Q: What does LDA+SOC give for WRu$_3$N$_4$ in Pmm2?
A: The density of states N(E) averaged over approximately E$_F$ ± 0.2 eV is 0.635 states/eV per atom.

Task: estimate the r2SCAN result for TiGe in Cmcm (on the lattice of ZrGe).
Answer: density of states N(E) averaged over approximately E$_F$ ± 0.2 eV 0.712 states/eV per atom and average v$_F$ 2.611 10⁵ m/s

Q: What does mBEEF give for TiMoPtAl$_5$ in Pmm2?
A: The density of states N(E) averaged over approximately E$_F$ ± 0.2 eV is 0.530 states/eV per atom.

Q: What does LDA give for LiSnP in P6$_3$mc?
A: The density of states N(E) averaged over approximately E$_F$ ± 0.2 eV is 0.291 states/eV per atom.

Task: estimate the r2SCAN result for CaLa$_2$SbN in P4/mmm.
Answer: density of states N(E) averaged over approximately E$_F$ ± 0.2 eV 0.621 states/eV per atom, isotropically averaged Drude plasma energy 4.332 eV, in-plane Drude plasma frequency 4.277 eV, Drude plasma frequency for light polarized along c 4.439 eV, (ρλ)_avg over directions 14.86 10⁻¹⁶ Ω m² and resistivity–mean free path product in the basal plane 14.92 10⁻¹⁶ Ω m²

Q: What does TM give for Au$_2$Si in Fm$\bar{3}$m?
A: The density of states N(E) averaged over approximately E$_F$ ± 0.2 eV is 0.360 states/eV per atom and the average v$_F$ is 11.71 10⁵ m/s.

Task: estimate the PBEsol result for LaSc2Mg3 in P4/mmm.
Answer: density of states N(E) averaged over approximately E$_F$ ± 0.2 eV 1.020 states/eV per atom, Hill shear modulus 24.64 GPa, E$_{Hill}$ 62.43 GPa, C$_{11}$ 60.76 GPa, C$_{12}$ 32.96 GPa and C$_{13}$ 39.43 GPa

Task: estimate the PBEsol result for Si$_5$C in I$\bar{4}$m2.
Answer: density of states N(E) averaged over approximately E$_F$ ± 0.2 eV 0.065 states/eV per atom